First-principles data

* ZrPtGe [P63mc], (11-20) surface, 8.6 Å film: PBEsol surface energy 2.01 J/m²
* Al₂Se₅ [C2/m, monoclinic]: rVV10 (remark: without LO-TO splitting) highest zone-center phonon frequency 426 cm⁻¹
* In₂GeTe [I4̄2d, tetragonal], (1 1 0) surface, 9.0 Å film: r2SCAN electron affinity 3.77 eV
* Co₂NiCu [R3m, rhombohedral], (112̄0) surface, 3.7 Å film: r2SCAN (remark: doubtful: it includes the strain energy of another functional's geometry) surface energy 2.36 J/m²
* cubic BaSi₂, Ga_Si center, 1 in 16: HSE06 calculated widest gap near the Fermi level 0.246 eV, calculated gap between filled and empty levels 0.000 eV [measured: undoped BaSi2 (phase not stated): band gap 1.3 eV (indirect, approximate)]
* Pt₅Se₃S [P1, triclinic]: r2SCAN mean distance from S to its 4 nearest neighbours 2.420 Å
* Ca₃CrN₃ [Cmcm, orthorhombic], V_Ca⁰ center (site 1 of 2), 28-atom cell: HISS (remark: doubtful: differences from other cells or methods may come from unequal k-meshes, smearings or other settings) largest spin moment on one atom 0.854 μB
* Hf₄NbC₅ [R3̄m, rhombohedral], B_C center (site 3 of 3), 1 in 20: PBEsol substitution energy 0.46 eV